* Pd2PtAu (#123): DFT (LDA) (remark: without LO-TO splitting) highest-frequency Γ mode without LO–TO splitting 213 cm-1
* zinc-blende CoN, uniaxially strained by -4.5% along [110]: DFT-HSE06 (remark: without LO-TO splitting) highest-frequency Γ mode without LO–TO splitting 733 cm-1
* IrPdCuGa (#216), under an applied pressure of 5 GPa: DFT-HSE06 (remark: without LO-TO splitting) highest-frequency Γ mode without LO–TO splitting 226 cm-1
* ordered Cs0.25Rb0.25K0.5Br (#10), lattice fixed to that of CsRbK2Cl4: PET-OMat-S+D3(BJ) (machine-learned potential) (remark: without LO-TO splitting) highest-frequency Γ mode without LO–TO splitting 163 cm-1
* Rb2CaMgF6 (#225): SevenNet-l3i5+D3(BJ) (machine-learned potential) (remark: without LO-TO splitting) highest-frequency Γ mode without LO–TO splitting 473 cm-1
* LaAgCdSb2 (P3m1), at 3 GPa: DFT-r2SCAN (remark: without LO-TO splitting) highest-frequency Γ mode without LO–TO splitting 154 cm-1
* H4SnP2F2 (C2/m): rVV10 (remark: without LO-TO splitting) highest-frequency Γ mode without LO–TO splitting 2400 cm-1
* ordered In0.2Al0.8P0.6As0.4 (#119): DFT-PBEsol (remark: without LO-TO splitting) highest-frequency Γ mode without LO–TO splitting 439 cm-1
* CdSnSeO6 (#149): LDA+U (remark: without LO-TO splitting) highest-frequency Γ mode without LO–TO splitting 667 cm-1
* TiTaNi2Al4 (Pmm2): EAM (force field) (remark: doubtful: it relaxed to a cell whose proportions differ from the given one's by over 8%; without LO-TO splitting) highest-frequency Γ mode without LO–TO splitting 309 cm-1
* TlSiS3 (#162), (0001)-plane biaxial strain: +1%: r2SCAN+D3(BJ) (remark: without LO-TO splitting) highest-frequency Γ mode without LO–TO splitting 530 cm-1
* NiInCu2 (I-4m2): HISS (remark: without LO-TO splitting) highest-frequency Γ mode without LO–TO splitting 223 cm-1